Calculated properties

When InGa3PSb3 in P3m1 (+1% uniaxial strain parallel to [0001]) is calculated with r²SCAN+rVV10, the E(ε) − E(0) is 1.026 meV atom⁻¹ and the uniaxial stress (+ tensile, − compressive) is 1.180 GPa.

When purple plague (AuAl2) is calculated with optB86b-vdW (remark: without LO-TO splitting), the highest Γ-point phonon frequency is 259 1/cm.

When CsRbThBaS4 in P2/m is calculated with DFT (PBEsol), the lowest zone-center optical phonon frequency (negative if imaginary) is 44.52 1/cm, the mean electronic dielectric constant ε_∞ is 4.623 and the long-wavelength refractive index n_∞ averaged over polarisation directions is 2.150.

When Hf2PtSe3STe2 in Cm (+3% biaxial strain parallel to (001), zero out-of-plane strain) is calculated with r²SCAN+D3(BJ) (remark: without LO-TO splitting), the highest Γ-point phonon frequency is 339 1/cm.

We ran HSE06 hybrid DFT on NbZn in P4/mmm and found that its calculated band-gap energy is 0.00 eV.

We ran PET-MAD-S 1.6 (machine-learned potential) on InTiGa2 in P4/mmm and found that its bulk modulus K is 84 GPa.

We ran DFT (PBEsol) on La4Se3S3 in Pmc21 and found that its calculated band-gap energy is 0.68 eV.

When CuHfP2 in P4/nmm is calculated with MS2 (remark: doubtful: the average over energy may be far from the value at the Fermi level itself, and can even change the other way), the near-Fermi-level density of states (DOS, window half-width ≈ 0.2 eV) is 0.293 states/eV per atom.

When ScPd2Zn3 in P4mm is calculated with r2SCAN meta-GGA, the lattice parameter along the a axis is 3.252 Å, the cell parameter along the c axis is 8.718 Å, the volumetric mass density is 8.178 g/cm³, the average nearest-neighbour interatomic distance is 2.680 Å and the mean interatomic distance between scandium and its 14 nearest neighbouring atoms is 2.972 Å.

We ran DFT (PBEsol) on PdGa5 in P-62m and found that its ΔE_f is -0.15 eV atom⁻¹.

When VCr3B2 in Fmm2 (+1.6% [001] uniaxial strain, lateral dimensions fixed) is calculated with r2SCAN meta-GGA, the average nearest-neighbour interatomic distance is 2.188 Å, the minimum distance from B to its nearest neighbors is 2.146 Å and the distance from boron to the furthest atom in its first coordination sphere is 2.220 Å.

We ran DFT (PBEsol) on LiAlS2 in P3m1 and found that its lowest zone-center optical phonon frequency (negative if imaginary) is 154.0 1/cm, its mean electronic dielectric constant ε_∞ is 5.330, its κ_l,avg (300 K) is 8.626 W m-1 K-1, its lattice thermal conductivity perpendicular to the c axis at 300 K is 10.42 W m-1 K-1, its lattice contribution to the c-axis thermal conductivity at 300 K is 5.046 W m-1 K-1 and its direction-averaged lattice contribution to the thermal conductivity at 300 K with every element isotopically pure is 8.676 W m-1 K-1.